{"compound": "PdPtS2", "space_group": "Pmna", "system": "at 300 K", "method": "r²SCAN", "lattice contribution to the thermal conductivity parallel to a [W/mK]": 39, "b-axis lattice thermal conductivity [W/mK]": 40, "c-axis lattice thermal conductivity [W/mK]": 43}